First-principles data

Zr<sub>3</sub>Pt<sub>3</sub>Al<sub>2</sub>Ga (No. 38)
functional: PET-OMAD-S (machine-learned potential)
G<sub>VRH</sub>: 50.31 GPa
VRH Young's modulus: 136.0 GPa
maximum zone-centre vibrational frequency of the computational cell: 315.3 1/cm
isotropic Poisson ratio (VRH): 0.351
aggregate compressional wave velocity V<sub>P</sub>: 4.588 km/s
transverse sound velocity v<sub>t</sub> of the polycrystalline aggregate: 2.196 km/s

MoCu5 (R-3c), neutral Cu vacancy (next to 9 Cu and 3 Mo), 36-atom cell, Cu-rich
functional: PBEsol
formation energy E<sub>f</sub>: 1.55 eV